Calculated properties

a-SiO2 with 4.1 surface OH sites per nm², band of the N-C stretch of CH2 bonded to C and N (mixed with the N-C stretch of CH3 bonded to N; the higher in wavenumber of 2 such; one mode per cell) at the reacting site before the step (O)2Hf(NEtMe)2* + H2O → (O)2Hf(NEtMe)(OH)* + HNEtMe (earlier: Hf(NEtMe)4 binds at O-H and loses NEtMe as HNEtMe, then the grafted group loses NEtMe as HNEtMe to another O-H), 1.5 nm² cell / rev-vdW-DF2 (remark: not checked against measurements; one small patch, and a learned potential made the glass) / infrared intensity (per cell, field normal to the surface): 2.3 km/mol
copper dialuminide (CuAl2) in No. 140, interstitial N paired with Ru substituting for Cu, θ phase structure, 96-site supercell, 3.84 Å apart, sharing 1 host neighbour, N beside 4 Al / DFT (r2SCAN) / shortest N-Al distance: 1.88 Å
amorphous InGaZnO4 (cooled at 270 K/ps), In atom (bonded to 5 O; to 6 O without the defect; 3.49 Å from the defect) at an O vacancy with one H 4.6 Å away (charge +1; as H on metal; the missing O was bonded to 1 In and 3 Zn; the metals nearest to the vacant site are Zn at 1.9 Å, Zn at 2.3 Å, In at 2.6 Å, Zn at 2.9 Å and Ga at 3.2 Å) / DFT (r2SCAN) (remark: such values missed their lab check, which had only other elements; a learned potential made the glass; includes a lasting rearrangement of the glass) / quadrupole coupling C_Q of ¹¹⁵In: 353 MHz / field-gradient asymmetry η: 0.54
aqueous cleavage of the Si-P bond of Si(OH)3-PH2 (a cluster model of phosphorus-doped silicon) by F⁻, 3 further explicit waters, etchant at 1 mol/L, associative path / PBE0-D3(BJ)/SMD//B3LYP-D4 (remark: this method missed its lab check) / Gibbs energy barrier at 25 °C (largest rise from the reactants or any minimum reached first): 40.5 kJ/mol / log10 of the Eyring rate per bond in s⁻¹ (25 °C, 1 mol/L of etchant): 5.7
clean NiSi(010) (Pnma setting, b the shortest axis), C atom (in C2H6Pt; bonded to 3 H and Pt, and to Ni of the surface) of reacted Pt(MeCp)Me3 (split into C2H6Pt (on Ni and Si), C6H7 (on Ni and Si) and CH3 (on Si)), coverage 0.89 per nm² / r²SCAN+rVV10 (remark: the thin slab distorts; the surface is metastable, as it has a lower form; other products may be lower) / shortest bond length C-H: 1.09 Å / longest bond length C-H: 1.12 Å / bond length C-Pt: 2.19 Å / bond length C-Ni (to the surface): 2.27 Å / height above the adsorbate-free surface's top heavy atom: 2.5 Å
alpha-alumina, La_Al–Hf_Al pair, charge 0, spin 1/2, about C3 symmetry, nucleus: Al with 6 O at 1.82 to 1.99 Å, 2.89 Å from the atom with the most spin, mean of 3 alike / PBEsol on HSE06 geometries (remark: the isotropic part lacks core polarization) / isotropic ²⁷Al hyperfine coupling a: 7.06 MHz / axial ²⁷Al hyperfine coupling b (A∥ = a + 2b): 0.41 MHz
ReF6 + AlH3 → ReHF5 + AlH2F ligand-exchange transition state in the gas phase, doublet path, step 1 of 2 / ωB97X-D3(BJ) / magnitude of the imaginary frequency: 265 cm-1 / total Hirshfeld charge on the first reactant's atoms: 0.16 e / net spin population on the first reactant's atoms: 0.97
tetragonal P42/nmc HfO2 co-doped with V on 12.5% of cation sites and N on 6.25% of anion sites, stress-free, one quasi-random Hf28V4O60N4 cell / r²SCAN+rVV10 (remark: not checked against measurements; the tetragonal cell is distorted, and is tetragonal only on average) / mean optical permittivity: 5.17
surface reaction H2(a) → 2 H(a) on ruthenium (0001) precovered with 1.9 Me-amd per square nanometre, 1.59 nm² cell, Me-amd: N,N'-dimethylacetamidinate / rev-vdW-DF2 (remark: this method missed its lab check on clean surfaces' barriers; the clean surface's cell may differ in width) / energy of the transition state less that on the clean surface, both relative to the gas: 0.13 eV
single Br atom inserted into amorphous TiSi, mean over cells, most stable site half filled in equilibrium with ideal Br2 gas / PBEsol on rescaled r²SCAN geometries (remark: not checked against measurements; a site's energy may be too low, if the glass itself settled; a most stable site has a host atom moved to another place, and a lower one may have been missed; a learned potential made the glass) / log10 of the gas pressure in bar (25 °C): 13.5 / log10 of the gas pressure in bar (100 °C): 12.7 / log10 of the gas pressure in bar (400 °C): 11.2
single interstitial Co atom in a-Zr2Al2O7, mean over cells' lowest sites / DD-PBE0 on r²SCAN geometries (remark: not checked against measurements; a learned potential made the glass; an electronic state is unsure; this method may prefer other sites; charge or spin leaves the guest in some cells) / transition level above valence band (0/-1): 5.14 eV
amorphous ternary oxide containing indium and gallium in a mole ratio of 2 to 1, Ga atom (bonded to 4 O; 2.85 Å from the defect) at interstitial H (charge +1; as a hydroxyl; nearest metals Ga at 2.4 Å, In at 2.6 Å, Ga at 2.8 Å, Ga at 2.9 Å and In at 3.0 Å) / LAK on r²SCAN geometries (remark: such values missed their lab check; a learned potential made the glass) / quadrupole coupling C_Q of ⁷¹Ga: -17.3 MHz
amorphous Ga-Zn oxide (Ga:Zn = 1:1), O atom (bonded to 2 Ga and 2 Zn; 2.51 Å from the defect) at interstitial H (charge -1; as H on metal; nearest metals Zn at 1.7 Å, Ga at 1.8 Å, Zn at 2.6 Å, Ga at 2.7 Å and Zn at 2.7 Å) / DFT (r2SCAN) (remark: not checked against measurements; a learned potential made the glass; usually not the lowest form at this charge; without the cell's charged background, about 0.2 eV higher per unit of positive charge; with the core hole its sign may differ) / initial-state O 1s binding-energy shift (relative to its element's mean in the defect-free film): 0.75 eV / initial-state O 1s binding-energy shift (relative to the same atom without the defect): -0.04 eV
Ta_1 on Pd(100) / transition-state theory on r²SCAN+rVV10 with PBEsol's prefactor (remark: this method missed its lab check on barriers; the adatom is metastable, as it's lower once it enters or rearranges the surface; the slab's magnetism may be an artefact; the prefactor is assumed, and may be tenfold off; only a scale, as the barrier is under 3 kT) / rate per path of exchange with a surface atom (400 °C): 1.7e+11 s⁻¹
H at the Σ9 (221)[1-10] symmetric tilt boundary in face-centred cubic Ir, interstitial, 2.25 solute atoms per nm² / PBEsol + Landauer transport (remark: the same calculation in r2SCAN missed its lab check on pure metals' clean boundaries; may not be converged) / specific resistance added to the clean boundary's: 0.026 fΩ m² / specific resistance: 0.636 fΩ m² / mean electron reflection probability: 55.7 % / Landauer conductance per area: 0.8755 ×10¹⁵ S/m²
a-InGaZnO (In:Ga:Zn = 1:3:2), O atom (bonded to 2 Ga and 1 Zn at 1.81 to 1.94 Å), defect-free, quenched sample 8 / r²SCAN with semicore states (remark: such values missed their lab check; a learned potential made the glass) / quadrupole coupling C_Q of ¹⁷O: 5.67 MHz